Computed values

Within HSE06, a Ti-for-Si substitution complexed with the O interstitial in 4H-SiC [P6<sub>3</sub>mc] (4H polytype, charge +1, spin 1/2, on the quasi-cubic site of Si, about Cs symmetry, nucleus: C with 4 Si at 1.88 to 1.89 Å, 2.9 Å from the atom with the most spin, mean of 2 alike) is found to have an A(¹³C) principal value (smallest in magnitude) of 10.8 MHz, a middle principal component of the carbon-13 HFC tensor (ordered by magnitude) of 11.2 MHz, a largest-magnitude principal value of the ¹³C hyperfine tensor of 25.0 MHz and a core-polarization contribution to the ¹³C isotropic hyperfine coupling constant of -4.74 MHz.
Pd on a lattice site in cubic diamond (C) (charge -2, spin 1, about C3v symmetry, nucleus: C with 4 C at 1.47 to 1.56 Å, 2.66 Å from the atom with the most spin, mean of 3 alike) was studied in HSE06, where its A(¹³C) principal value (smallest in magnitude) equals -5.37 MHz, its middle principal component of the carbon-13 HFC tensor (ordered by magnitude) equals -6.53 MHz, its largest-magnitude principal value of the ¹³C hyperfine tensor equals -6.94 MHz and its core-polarization contribution to the ¹³C isotropic hyperfine coupling constant equals 0.86 MHz.